Computed values

r²SCAN+rVV10 shifted to the HSE06 gap predicts that Rb₄Zr₃Te₁₆ (C2/c) has a refractive index at 589 nm at 21° to the c axis of 3.42, a refractive index nb at 589 nm of 4.05 and a 589 nm refractive index along an indicatrix axis inclined at 34° to a of 4.70.
r²SCAN shifted to the HSE06 gap gives PtRhSnO6 (P42nm) a n⊥c (λ = 589 nm) of 2.04 and a c-axis refractive index at 589 nm of 1.34.
r²SCAN+U shifted to the HSE06 gap gives CsAg₂CeCl₆ (R-3) a n⊥c (λ = 589 nm) of 1.64 and a c-axis refractive index at 589 nm of 1.62.
r²SCAN+rVV10 shifted to the HSE06 gap predicts that KNaAgCl3 (P21/m) has a refractive index at 589 nm at 37° to the c axis of 1.71, a refractive index nb at 589 nm of 1.72 and a 589 nm refractive index along an indicatrix axis inclined at 20° to a of 1.73.
r²SCAN+rVV10 shifted to the HSE06 gap gives C₁₂H₈Ag₂FeN₈ (C2/c) a n (λ = 589 nm, E nearly ⊥ ab) of 1.91, a refractive index nb at 589 nm of 2.03 and a 589 nm refractive index along an indicatrix axis inclined at 8° to a of 2.06.
r²SCAN shifted to the HSE06 gap predicts that KNpF5 (C2/c) has a c-axis refractive index at 589 nm of 1.37, a refractive index nb at 589 nm of 1.42 and a RI (589 nm, ⊥ bc plane) of 1.42.
r²SCAN shifted to the HSE06 gap predicts that Rb₃Sc(OH)₆ (R-3c) has a n⊥c (λ = 589 nm) of 1.58 and a c-axis refractive index at 589 nm of 1.61.
r²SCAN+U shifted to the HSE06 gap predicts that strontium cobalt tungstate (P-1) has a refractive index at 589 nm at 35° to the c axis of 2.23, a 589 nm refractive index along an indicatrix axis inclined at 23° to a of 2.23 and an index of refraction at 60° to the b-axis for a wavelength of 589 nm of 2.24.